Simulation summary

Compound & Symmetry & Theory & Remark & Excess enthalpy over a mechanical mixture of F4̄3m BeTe and F4̄3m BeSe [meV/atom] \\
\hline
ordered BeTe₀.₂₅Se₀.₇₅ & P4̄3m, #215 & PW91 & doubtful: it includes the strain energy of another functional's geometry & 31.25 \\
ordered BeTe₀.₇₅Se₀.₂₅ & P4̄3m, #215 & GFN1-xTB (tight binding) & - & 31.60 \\